First-principles data

Within r2SCAN meta-GGA, Pt2Co2SiGe (space group P4mm, #99) is found to have an a of 3.592 angstrom and a c lattice constant of 6.124 angstrom.